Simulation summary

According to r2SCAN meta-GGA, tetragonal P4W5 (I4/m, No. 87) has a mean interband ε2 from 800 to 2500 nm of 21.